CrZnAc2O6 (space group P4/mmm, no. 123); HSE06; theoretical Eg: 1.8 eV
Cs2KTaTe4 (space group I-42m); HSE06; theoretical Eg: 2.1 eV
Cu5Sc6Si (space group Cmmm, no. 65); r²SCAN; theoretical Eg: 0.0 eV
LiGaS2O8 (space group C2/m, no. 12); HSE06; theoretical Eg: 6.5 eV
Co3Cu3S8 (space group R-3m, no. 166); HSE06; theoretical Eg: 0.0 eV
SrNdAgS3 (space group C2/m); HSE06 (remark: 4f levels left out); theoretical Eg: 1.7 eV
α-manganese molybdate; HSE06; theoretical Eg: 3.5 eV
Sn2Sr3 (space group P43212, no. 96); HSE06; theoretical Eg: 0.6 eV
Y2TeO6 (space group P21/c, no. 14); HSE06; theoretical Eg: 5.5 eV
Al5Ni3Y2 (space group Cmc21, no. 36); r²SCAN; theoretical Eg: 0.0 eV
BiMg2BaSb (space group P3m1, no. 156); HSE06; theoretical Eg: 1.3 eV
SmCsS2 (space group R-3m, no. 166); HSE06 (remark: 4f levels left out); theoretical Eg: 3.0 eV
BaZrSe3 (space group Pnma); HSE06; theoretical Eg: 1.4 eV
Mn3Sb(PO4)4 (space group Pm); HSE06; theoretical Eg: 1.2 eV
AlRu2O6 (space group P321); HSE06; theoretical Eg: 0.6 eV
ilmenite magnesium metastannate; HSE06; theoretical Eg: 4.5 eV [expt.: MgSnO3 (phase not stated): optical gap 3.38 eV (film, direct allowed, spray-deposited from 1:1 Mg:Sn solution, annealed at 500 C, Tauc plot)]
Ca2Mn(BO3)2 (space group P-1); HSE06; theoretical Eg: 4.7 eV
MnMg5O6 (space group C2/m, no. 12); HSE06; theoretical Eg: 4.3 eV
AlInCl6 (space group C2, no. 5); r2SCAN+rVV10; theoretical Eg: 4.4 eV
Pb2CaBa3O6 (space group P-3m1, no. 164); HSE06; theoretical Eg: 3.2 eV
Tc3Se4Cl (space group P-1, no. 2); HSE06; theoretical Eg: 1.1 eV
BeAg2SiSe4 (space group I-4, no. 82); r²SCAN; theoretical Eg: 1.9 eV
C16H11N2OP (space group P-1, no. 2); HSE06; theoretical Eg: 3.9 eV
AlTlSe2 (space group I4/mcm, no. 140); HSE06; theoretical Eg: 1.0 eV